With r²SCAN, we obtain for the (10-10) surface of Ti3Ir2In3 (P-62m) (12.6 Å film) a DOS within ~0.2 eV of E<sub>F</sub> of 0.521 states/eV per atom.
Calculations on the (100) facet of Sr<sub>3</sub>Al<sub>2</sub>SnGe (Imm2, no. 44) (8.7 Å slab) with HSE06 (remark: doubtful) yield a DOS within ~0.2 eV of E<sub>F</sub> of 0.221 states/eV per atom.
Calculations on the (010) facet of double perovskite La<sub>2</sub>NiTiO<sub>6</sub> (11.1 Å slab) with PBEsol yield an electron affinity of 4.19 eV.
With r²SCAN+D3(BJ), we obtain for ordered In<sub>0.5</sub>Ga<sub>0.5</sub>Se<sub>0.75</sub>Te<sub>0.25</sub> (Pm, no. 6) a cell length a of 6.854 Å, a b-axis lattice constant of 3.943 Å, a lattice parameter c of 8.752 Å, a crystal density of 5.332 g/cm3, a mean nearest-neighbour (NN) spacing of 2.529 Å and a β (conventional cell) of 105.0 degrees.
Calculations on the (100) facet of SrCu<sub>2</sub>AsSb (P4/nmm, no. 129) (8.8 Å slab) with r²SCAN yield a surface energy of 0.70 J m⁻².
Calculations on Mo<sub>3</sub>CoNi<sub>2</sub>Si<sub>3</sub> (Imm2, no. 44) with r²SCAN yield a cell length a of 3.707 Å, a b-axis lattice constant of 4.054 Å, a lattice parameter c of 17.08 Å, a crystal density of 7.096 g/cm3, a mean nearest-neighbour (NN) spacing of 2.372 Å and a minimum interatomic distance of 2.346 Å.
With HSEsol, we obtain for the (11-20) facet of CdTiTeO<sub>6</sub> (P312, no. 149) (10.3 Å slab) a calculated E<sub>g</sub> of 3.64 eV.
Calculations on Pd<sub>Ca</sub> in ilmenite-type calcium tin oxide (site fraction 1/6) with HSE06 yield a substitution energy E<sub>sub</sub> of 6.50 eV.